OH-terminated amorphous SiO2 (4.1 OH nm⁻²), Mo(CO)6 adsorbed on a full inhibitor layer of HCOOH (bound by HCOOH + OH* → CHO2* + H2O; 4.1 per nm²), less one molecule per cell,, 1.45 nm² cell / transition-state theory on rev-vdW-DF2//r²SCAN+rVV10 (remark: not checked against measurements; one patch of a glass that a learned potential made; the slab has a lower form; with estimated vibrations) / Arrhenius desorption activation energy of the intact molecule at 250 °C: 0.48 eV / log10 of the first-order rate constant for molecular desorption in s⁻¹ at 150 °C: 10.7 / log10 of the first-order rate constant for molecular desorption in s⁻¹ at 250 °C: 11.8 / log10 of the first-order rate constant for molecular desorption in s⁻¹ at 350 °C: 12.6
clean tungsten (110) surface, H2O adsorbed on a full inhibitor layer of methoxytrimethylsilane (bound by SiMe3(OMe) → SiC4H11O* + ½ H2; 2.7 per nm²), 1.48 nm² cell / transition-state theory on r²SCAN+rVV10 (remark: this method missed its lab check on layers' densities and losses; some of the layer's molecules broke further as it was packed) / Arrhenius desorption activation energy of the intact molecule at 250 °C: 0.41 eV / log10 of the prefactor of molecular desorption in s⁻¹ at 250 °C: 16.1 / log10 of the first-order rate constant for molecular desorption in s⁻¹ at 150 °C: 11.2 / log10 of the first-order rate constant for molecular desorption in s⁻¹ at 250 °C: 12.2 / log10 of the first-order rate constant for molecular desorption in s⁻¹ at 350 °C: 12.8
amorphous Si3N4 with surface densities of 4.3 NH2 and 4.3 NH per nm², bis(cyclopentadienyl)dimethylhafnium adsorbed on a full inhibitor layer of acetylacetone (enol) (bound by Hacac + NH2* → C5H7O2* + NH3; 3.4 per nm²), 1.16 nm² cell / transition-state theory on r²SCAN+rVV10 (remark: not checked against measurements; one patch of a glass that a learned potential made; the slab has a lower form; with estimated vibrations) / Arrhenius desorption activation energy of the intact molecule at 250 °C: 0.64 eV / log10 of the prefactor of molecular desorption in s⁻¹ at 250 °C: 17.8 / log10 of the first-order rate constant for molecular desorption in s⁻¹ at 150 °C: 10.1 / log10 of the first-order rate constant for molecular desorption in s⁻¹ at 250 °C: 11.6 / log10 of the first-order rate constant for molecular desorption in s⁻¹ at 350 °C: 12.6
OH-terminated amorphous HfO2 (6.7 OH nm⁻²), MoO2Cl2 adsorbed on a full inhibitor layer of acetylacetone (enol) (bound by Hacac + OH* → C5H7O2* + H2O; 3.3 per nm²), less one molecule per cell,, 1.19 nm² cell / transition-state theory on optB88-vdW//r²SCAN+rVV10 (remark: not checked against measurements; one patch of a glass that a learned potential made; with estimated vibrations) / Arrhenius desorption activation energy of the intact molecule at 400 °C: 1.20 eV / log10 of the first-order rate constant for molecular desorption in s⁻¹ at 250 °C: 6.4 / log10 of the first-order rate constant for molecular desorption in s⁻¹ at 400 °C: 8.9 / log10 of the first-order rate constant for molecular desorption in s⁻¹ at 550 °C: 10.6
OH-terminated amorphous Al2O3 (7.2 OH nm⁻²), GaCl3 adsorbed, 1.11 nm² cell / transition-state theory on ωB97M-V//r²SCAN+rVV10 (remark: not checked against measurements; includes a surface proton's move; one patch of a glass that a learned potential made; the slab has a lower form) / Arrhenius desorption activation energy of the intact molecule at 250 °C: 2.13 eV / log10 of the first-order rate constant for molecular desorption in s⁻¹ at 150 °C: -8.2 / log10 of the first-order rate constant for molecular desorption in s⁻¹ at 250 °C: -3.3 / log10 of the first-order rate constant for molecular desorption in s⁻¹ at 350 °C: 0.0 / log10 of the first-order rate constant for molecular desorption in s⁻¹ at 450 °C: 2.3
bare Ru(0001), HfCl4 adsorbed on a full inhibitor layer of pentanenitrile (bound by BuCN → C5H8N* + ½ H2; 2.5 per nm²), 1.57 nm² cell / transition-state theory on optB88-vdW//r²SCAN+rVV10 (remark: not checked against measurements; the inhibitors move aside, over an unknown barrier; with estimated vibrations) / Arrhenius desorption activation energy of the intact molecule at 250 °C: 2.10 eV / log10 of the first-order rate constant for molecular desorption in s⁻¹ at 150 °C: -7.4 / log10 of the first-order rate constant for molecular desorption in s⁻¹ at 250 °C: -2.6 / log10 of the first-order rate constant for molecular desorption in s⁻¹ at 350 °C: 0.6
clean (100) surface of TiN, MoCl5 adsorbed on a full inhibitor layer of aniline (bound by aniline → C6H6N* + ½ H2; 4.5 per nm²), less one molecule per cell,, 1.78 nm² cell / transition-state theory on rev-vdW-DF2//r²SCAN+rVV10 (remark: not checked against measurements; the adsorbed precursor is ionized, so this holds only at about one per cell; with estimated vibrations) / Arrhenius desorption activation energy of the intact molecule at 400 °C: 1.00 eV / log10 of the first-order rate constant for molecular desorption in s⁻¹ at 250 °C: 7.2 / log10 of the first-order rate constant for molecular desorption in s⁻¹ at 400 °C: 9.4 / log10 of the first-order rate constant for molecular desorption in s⁻¹ at 550 °C: 10.7